Calculated properties

low-density a-InGaZnO4 model with ρ = 5.24 g·cm⁻³, Ga atom (bonded to 4 O; 3.78 Å from the defect) at an O vacancy with one H 3.1 Å away (charge -1; as H on metal; the missing O was bonded to 1 In, 2 Ga and 1 Zn; the metals nearest to the vacant site are Zn at 1.6 Å, In at 2.0 Å, Ga at 2.3 Å, In at 3.2 Å and Ga at 3.4 Å) by DFT-r2SCAN (remark: not checked against measurements; a learned potential made the glass; it may ionize in a larger cell; metals trap two of the electrons, and in HSE06 such forms are almost never as stable as charge +1; without the cell's charged background, about 0.2 eV higher per unit of positive charge; with the core hole its sign may differ) → initial-state Ga 1s core-level shift (CLS) from the mean Ga binding energy in the defect-free film -0.03 eV, ΔEB(Ga 1s, initial state) with respect to the same site in the defect-free cell -0.01 eV
O vacancy near the interface of SiO2 on Si0.75Ge0.25(001) strained to Si, 5.7 Å into the amorphous SiO2 from interface 1, total charge 0, reaction: Si-Si + HF → Si-F + H-Si by r2SCAN + harmonic transition-state theory (remark: one path at one site in one model; only H's modes are counted; no tunnelling; not checked against measurements) → H/D KIE for the reverse step at 125 °C 2.7, H/D KIE for the reverse step at 400 °C 1.9
amorphous 3:2:1 indium-gallium-zinc oxide, O atom (neighbours Zn at 1.90 Å (which has 4 O), In at 2.08 Å (5 O), In at 2.10 Å (6 O)), defect-free, quenched sample 6, 1 eV broadening, energy scale calibrated to ZnO's measured peak by r2SCAN with half a core hole (remark: not checked against measurements; a learned potential made the glass) → O K-edge absorption cross section at the 1st of 3 peaks 0.91 Mb, σ_peak (O K-edge, 2nd of 3 peaks) 0.67 Mb, σ_peak (O K-edge XAS, peak 3 of 3) 1.21 Mb
gas-phase protolysis Ru(CH2CHCH2)2(cod) + HCl → Ru(CH2CHCH2)(cod)Cl + CH3CHCH2, cod: 1,5-cyclooctadiene by r2SCAN-D4//ωB97X-D3(BJ) (remark: the same calculation in ωB97M-V missed its lab check on activation energies) → relative enthalpy ΔH of the singlet TS in step 2 of 2 at 298 K (separated reactants as zero) 65.5 kJ mol⁻¹
fluorinated monoclinic ZrO2(-111) surface at a F coverage of 18.0 nm⁻², reaction ZrH2* + F* + H2(g) → ZrH3* + HF(g) at a top Zr atom (originally bonded to 6 F; already out on the surface, 6.4 Å from its lattice site), in a rebuilt form of the surface, 1.33 nm² cell by RPBE//r2SCAN+rVV10 (remark: not checked against measurements; includes a rearrangement of the surface; the surface has many rebuilt forms, and lower ones may exist; the surface is metastable, as it has a lower form) → energy change on ligand uptake 1.34 eV
hydroxyl-free, siloxane-reconstructed α-quartz SiO2(0001) surface, N atom (in C9H24HfN3; bonded to 2 C and Hf; one of 3 alike) of the adsorbed product of the step Hf(NEtMe)4 → Hf(NEtMe)3* + NEtMe*, coverage 0.70 per nm² by r2SCAN+rVV10 (remark: the product may have lower forms) → d_min(N–C) 1.45 Å, longest N–C bond length 1.46 Å, N-Hf bond distance 2.04 Å, vertical distance above the highest heavy atom of the adsorbate-free surface 3.1 Å
a-In-Ga-O (cation ratio In:Ga = 1:2), Ga atom (with a share of the trapped electrons; neighbours O at 1.88, 1.99, 2.03 and 2.08 Å; nearest metal In at 2.74 Å; 1.72 Å from the defect) at an O vacancy (charge 0; the missing O was bonded to 1 In and 2 Ga; nearest metals In at 1.6 Å, Ga at 1.7 Å, Ga at 2.4 Å, Ga at 3.2 Å and Ga at 3.7 Å) by DFT-r2SCAN (remark: such values missed their lab check; a learned potential made the glass) → ⁷¹Ga QCC (C_Q) -14.4 MHz, EFG asymmetry parameter η 0.68
ruthenium (0001) bearing a complete H adlayer in the fcc positions, Hf atom (in C8H21HfO4; bonded to 4 O, and to 3 Ru of the surface) of reacted Hf(OEt)4 (turned into C8H21HfO4 (with H from the slab, on Ru)), coverage 0.63 per nm² by PBEsol ΔSCF on r2SCAN+rVV10 geometries (remark: not checked against measurements; other products may be lower; less sure for a transition metal in a compound) → core-level Hf 4f7/2 binding-energy shift (relative to Hf bonded to 4 O in gaseous Hf(OEt)4, after adding the adsorbate-free surface's work function) -0.74 eV
orthorhombic HfO2 [Pca2_1, no. 29], N substituting for O neighboring Al substituting for Hf, charge +1, spin 1/2, on the O site with 3 Hf at a mean 2.10 Å, about C1 symmetry, nucleus: O with 1 Al at 1.93 Å and 2 Hf at 2.05 to 2.12 Å, 2.67 Å from the atom with the most spin by DFT-HSE06 (remark: the electron may be partly the host's own) → smallest-magnitude principal value of the ¹⁷O hyperfine tensor -2.09 MHz, intermediate-magnitude principal value of the ¹⁷O hyperfine tensor -2.24 MHz, ¹⁷O HFC principal value Aii (greatest in magnitude) -11.5 MHz, A_iso^core(¹⁷O) 2.22 MHz
short-circuited Ru(0001)/Hf0.5Zr0.5O2(111)/Ru(0001) capacitor with a polar Pca2_1 film, 6 cation planes thick, ordered alloy, hcp Ru strained to fit the film, abrupt single-domain model, polarization counted from cubic fluorite, with V in place of all the outermost cations and 1/2 O added for each outermost cation at its top interface, polarized toward the top interface, at the interface that the polarization points toward by r2SCAN+rVV10 (remark: not checked against measurements; the film became distorted at an interface; the film reconstructed here) → areal density of O(film)–Ru(electrode) contacts 11.0 per nm², shortest O(film)–Ru(electrode) distance 1.98 Å, average O(film)–Ru(electrode) contact distance 2.05 Å, areal density of V(film)–Ru(electrode) contacts 15.5 per nm², shortest V(film)–Ru(electrode) distance 2.45 Å, average V(film)–Ru(electrode) contact distance 3.07 Å
H interstitial near the HfO2–Ge(001) interface, 0.2 Å into the Ge from interface 1, the upper (001) face of Ge against HfO2, bonded to 1 O at charge +1, bonded to 1 O at charge -1 by TASK (remark: one site in one model; one charge is only metastable; includes a wider rearrangement of the stack; its rebonding leaves an atom further out short of a bond; the same calculation in HSE06 missed its lab check) → E(+1/0) − EV, with EV of Ge 2.79 eV
gaseous GaCl3(NCMe), name: (acetonitrile)trichlorogallium by binary-encounter-Bethe (BEB) theory on G0W0 levels//ωB97X-D3(BJ) (remark: not checked against measurements) → Maxwellian electron-impact ionization rate coefficient at Te = 2 eV 4.1e-16 m³/s, Maxwellian electron-impact ionization rate coefficient at Te = 3 eV 3.7e-15 m³/s, Maxwellian electron-impact ionization rate coefficient at Te = 5 eV 2.6e-14 m³/s, Maxwellian electron-impact ionization rate coefficient at Te = 10 eV 1.3e-13 m³/s
an SnS-type monolayer of SnS, at -2% strain along the zigzag axis with the other axis held, in a form that is relaxed from a start with the two planes slid opposite ways, and the metals close together between the chalcogens, on the polar form's lattice by DFT-PBEsol (remark: not checked against measurements) → energy difference ΔE relative to the polar phase 421.84 meV per 4-atom cell
dissociation of adsorbed cyclopentadienylaluminium dichloride into adsorbed AlCl2 and adsorbed cyclopentadienyl on the (110) surface of Al/Co-terminated CoAl by harmonic transition-state theory on optB88-vdW//rev-vdW-DF2 (remark: the same calculation in rev-vdW-DF2 missed its lab check on barriers; an adsorbate's ring lies on the surface, and has nearly left its metal) → log₁₀ of the forward rate constant kf (s⁻¹) at 200 °C 7.4, log₁₀ of the forward rate constant kf (s⁻¹) at 300 °C 8.5, log₁₀ of the forward rate constant kf (s⁻¹) at 400 °C 9.3
cubic InP [F-43m, no. 216], P vacancy neighboring Mg substituting for In, charge 0, atom: In with 3 P at 2.60 to 2.66 Å and 1 In at 3.23 Å, 2.1 Å from the defect by PBEsol ΔSCF on r2SCAN geometries (remark: such values missed their lab check, which had only other elements; one k-point can split like atoms by about 0.3 eV) → binding-energy shift of the In 3d photoemission peak from its position in the defect-free material -0.06 eV
amorphous Ga-Zn oxide (Ga:Zn = 1:5), O atom (bonded to 4 Zn; 2.96 Å from the defect) at an O vacancy holding one H (charge +1; as H on metal; the missing O was bonded to 1 Ga and 2 Zn; nearest metals Zn at 1.7 Å, Zn at 1.9 Å, Ga at 2.4 Å, Zn at 2.8 Å and Zn at 2.8 Å) by DFT-r2SCAN (remark: such values missed their lab check; a learned potential made the glass) → C_Q (e²qQ/h) of ¹⁷O 2.46 MHz, EFG asymmetry parameter η 0.41
Nb [Im-3m], H-N pair (interstitial H and interstitial N), 108-site supercell, 2.58 Å apart, sharing 2 host neighbours, H beside 4 Nb, N beside 6 Nb by DFT-r2SCAN → relaxation volume difference ΔΩ_rel (pair minus sum of isolated defects) -0.2 Å3, largest shift in position of any host atom 0.40 Å, partial charge on hydrogen from Bader analysis -0.66 e, shortest H-Nb interatomic distance 1.91 Å, partial charge on nitrogen from Bader analysis -1.70 e, shortest N-Nb interatomic distance 2.04 Å
dissociation of Ni(CH2CHCH2)2* into Ni(CH2CHCH2)* and CH2CHCH2* on the Si-terminated NiSi2(111) slab precovered by CH2CHCH2 at 5.2 per nm², 1.15 nm² cell by RPBE//rev-vdW-DF2 (remark: the surface itself rearranges; it may split as it lands; the layer has a lower arrangement that the search missed; the layer rearranges into a higher form than its reference, and a lower one may exist; the search may have missed a lower arrangement of the layer; the reactant is unbound in this method, so this means little) → Ea from the adsorbed reactant 1.95 eV
β-Si3N4(10-10) with 4.5 NH2 and 4.5 NH per nm², etch step (*N)3SiF + HCl(g) → (*N)2SiClF + *NH (HCl breaking the Si-N back bond), 1.32 nm² cell by r2SCAN+rVV10 (remark: not checked against measurements; a proton is already shared or passed in the adsorbed state) → pre-reaction adsorption energy (negative = favorable) -1.33 eV
Pt(CH3)2(CO)2* + O* → Pt(CH2)(CH3)(CO)2* + OH* on Pt(111) by harmonic transition-state theory on optB88-vdW//rev-vdW-DF2 (remark: the same calculation in rev-vdW-DF2 missed its lab check on barriers; a bond is so stretched that an adsorbate may be little more than its pieces; a ligand is bound by another atom than usual) → log10 of the reverse rate coefficient in s⁻¹ per surface site at 300 °C, for unit coverages of the reacting species -0.8
CHC on the Al-precovered (15.8 atoms nm⁻²), Al/Rh-terminated RhAl(110) surface, 1.01 nm² cell by RPBE//rev-vdW-DF2 (remark: the same calculation in rev-vdW-DF2 missed its lab check on clean surfaces; the surface itself rearranges; an adsorbed state may be short-lived) → formation energy referenced to gas-phase CH4 and H2 4.20 eV, E_ads − E_ads(clean surface), positive if weaker 0.44 eV
PtAl2 [Fm-3m], Sn migration by the vacancy mechanism, on Al's site, paired with a vacancy of Al by PBEsol on r2SCAN geometries (remark: not checked against measurements; activation energies built on it missed their lab check) → 3D migration barrier 1.02 eV, highest saddle-point energy for solute jumps, relative to the most stable solute–vacancy pair 1.02 eV
bixbyite In2O3 [Ia-3], Hf on In's site next to interstitial O, charge 0, spin 1/2, on the In site with 6 O at a mean 2.19 Å, about C1 symmetry, nucleus: In with 6 O at 2.12 to 2.27 Å, 2.58 Å from the atom with the most spin by DD-PBE0 on HSE06 geometries (remark: this charge is never the stable one) → Voronoi spin population of the atom 0.003 electrons
Sn-substituted anatase TiO2 (I41/amd) ([Sn] = 1.8×10²¹ cm⁻³, 6.25% of Ti sites), periodic array of neutral dopants, at the undoped r2SCAN lattice, no spin-orbit coupling by TASK on r2SCAN geometries (remark: not checked against measurements) → energy shift of the top of the valence band on doping, with the cores of the host atoms lined up -0.014 eV, valence-band-edge spectral weight after doping 99 %, Sn character of the VBM 0.1 %, host-core-aligned shift of the conduction band minimum (CBM) with doping 0.067 eV, remaining spectral weight at the bottom of the conduction band 84 %, Sn character at the bottom of the conduction band 0.0 %
nitrogen loss from adsorbed CH3NC(CH3)N (CH3NC(CH3)N* → CH3CNCH3* + N*) on the Ni/Si-terminated NiSi(010) slab with bulk axes b < a < c by optB88-vdW//rev-vdW-DF2 (remark: the same calculation in rev-vdW-DF2 missed its lab check) → Ea from the adsorbed reactant 0.99 eV
reaction Ti(CH3)Cl3* + AlCl3* → Ti(CH3)Cl2* + AlCl4* on the Al-terminated Al3Ti(110) surface by harmonic transition-state theory on r2SCAN+rVV10//rev-vdW-DF2 (remark: the same calculation in rev-vdW-DF2 missed its lab check on barriers; may include the slab's own magnetism; further bonds break past the saddle) → log10 of the reverse rate coefficient in s⁻¹ per surface site at 300 °C, for unit coverages of the reacting species 10.1
the gas-phase reaction In(iPr-amd)3 + H2O → In(OH)(iPr-amd)2 + HiPr-amd, iPr-amd: N,N'-diisopropylacetamidinato by ωB97M-V//PBE0-D3(BJ) (remark: not checked against measurements) → G(products) − G(reactants) at 500 K and 1 bar 6 kJ mol⁻¹, G(products) − G(reactants) at 700 K and 1 bar -13 kJ mol⁻¹
4H-SiC [P63mc], As on Si's site next to interstitial C, 4H polytype, charge -1, C1 symmetry, local vibrational mode: the 2nd highest of 2 by DFT-r2SCAN → harmonic vibrational frequency shift on substituting ¹³C for the defect's ¹²C -17.5 cm^-1, ¹²C→¹³C isotope shift of the harmonic frequency for one C atom 1.45 Å from the defect's C -12.2 cm^-1
β-Ga2O3, Ir substituting for Ga, charge +2, spin 1, on the Ga site with 6 O at a mean 2.00 Å, about Cs symmetry, nucleus: O with 1 Ir at 1.91 Å and 2 Ga at 1.92 Å, 1.91 Å from the atom with the most spin by DFT-HSE06 → smallest-magnitude principal value of the ¹⁷O hyperfine tensor -3.15 MHz, intermediate-magnitude principal value of the ¹⁷O hyperfine tensor 7.17 MHz, ¹⁷O HFC principal value Aii (greatest in magnitude) -33.6 MHz, A_iso^core(¹⁷O) 13.5 MHz
planar-constrained layered hexagonal phase of Al0.75Sc0.25N with 4.17% of the cations replaced by Hf and 4.17% of the anions by C, stress-free, one quasi-random Al34Sc12Hf2C2N46 cell by HSE06 on r2SCAN+rVV10 geometries (remark: this method missed its lab check) → calculated bandgap energy (counting any defect levels) 2.53 eV
hydroxylated monoclinic ZrO2(-111), with 4.5 bridging OH per nm², C atom (bonded to 3 H and Al; C-Al 1.97 Å) of intact adsorbed AlMe2Cl, coverage 0.75 per nm² by r2SCAN ΔSCF on r2SCAN+rVV10 geometries (remark: its lab check passed, but had no case like this; partly dissociated, with a bond stretched by over 18%; a bond of the surface opens) → BE(C 1s) relative to E_vac of the surface prior to adsorption (single-line experimental calibration) 287.80 eV
cubic Sc2O3 [Ia-3, no. 206], Al substituting for Sc, on the 8a site with 6 O neighbours at a mean 2.12 Å by DFT-HSE06 (remark: the carriers may be the host's own; a charge may not be stable; the host's gap may be too narrow) → charge-state transition level (+2/0) referenced to the VBM 0.67 eV